Simulation summary

Formula & Symmetry & Case & Theory & Result \\
\hline
Mg₁₂AuIn₃ & P4/mmm & - & TM & D(E) averaged from about 0.4 eV below to about 0.4 eV above E_F 0.429 states/eV per atom \\
TiPt4Se8Te2 & P3m1 & - & r2SCAN-L & D(E) averaged from about 0.4 eV below to about 0.4 eV above E_F 0.325 states/eV per atom; spin polarization near E_F 9.38 %; largest local magnetic moment (spin contribution) 0.122 μ_B \\
TiNb₂Ge₂ & P4/mbm & neutral vacant Nb site, simulation box of 30 atoms & WC & D(E) averaged from about 0.4 eV below to about 0.4 eV above E_F 0.513 states/eV per atom \\
TaW3Se6Te2 & P3m1 & Sb substituting for Te (next to 3 Ta), 1 in 6 & optB88-vdW & D(E) averaged from about 0.4 eV below to about 0.4 eV above E_F 0.237 states/eV per atom \\
WAl5 & P6322 & Co substituting for W, 12.5% Co & r2SCAN & D(E) averaged from about 0.4 eV below to about 0.4 eV above E_F 0.222 states/eV per atom \\
Ti₅Fe₄Ga & P4/mmm & neutral vacant Ti site (site 3 of 3), simulation box of 40 atoms & PBEsol & D(E) averaged from about 0.4 eV below to about 0.4 eV above E_F 0.539 states/eV per atom \\
LaHfRh₂ & P4/mmm & neutral vacant Rh site, simulation box of 32 atoms & HSE06 & D(E) averaged from about 0.4 eV below to about 0.4 eV above E_F 0.642 states/eV per atom \\
TaMo3Se4Te4 & Cm & neutral O interstitial, 24-atom cell & HSE06 & D(E) averaged from about 0.4 eV below to about 0.4 eV above E_F 0.176 states/eV per atom \\
Ba₆GaSb₂ & P31m & neutral Ga-on-Sb antisite defect, simulation box of 27 atoms & optPBE-vdW & D(E) averaged from about 0.4 eV below to about 0.4 eV above E_F 0.870 states/eV per atom \\
Nb₂AlC MAX phase & P6₃/mmc & Mo-on-Al substitution, 1 of 8 replaced & HSE06 & D(E) averaged from about 0.4 eV below to about 0.4 eV above E_F 0.345 states/eV per atom \\
CaMg₈Y₃ & P3m1 & neutral C interstitial defect, simulation box of 36 atoms & r2SCAN & D(E) averaged from about 0.4 eV below to about 0.4 eV above E_F 0.773 states/eV per atom \\
HfMnPd₁₄ & P4/mmm & neutral Mn-on-Pd antisite defect (site 2 of 5), simulation box of 32 atoms & SOGGA & D(E) averaged from about 0.4 eV below to about 0.4 eV above E_F 1.172 states/eV per atom; spin polarization near E_F 2.38 %; M_tot per cell 8.989 μ_B; largest local magnetic moment (spin contribution) 3.816 μ_B \\
Ag₆ZnGa₅ & C2/m & - & r2SCAN+SOC & D(E) averaged from about 0.4 eV below to about 0.4 eV above E_F 0.303 states/eV per atom \\
Cd₄SnGe₃As₈ & I-4m2 & - & WC & D(E) averaged from about 0.4 eV below to about 0.4 eV above E_F 0.218 states/eV per atom \\
Hf₄InTe₈ & R-3m & neutral Te interstitial, simulation box of 52 atoms & r2SCAN & D(E) averaged from about 0.4 eV below to about 0.4 eV above E_F 0.334 states/eV per atom \\
HfTa₃V₄C₈ & Pm & neutral Hf-on-Ta antisite defect (site 1 of 3), simulation box of 32 atoms & HSE06 & D(E) averaged from about 0.4 eV below to about 0.4 eV above E_F 0.309 states/eV per atom \\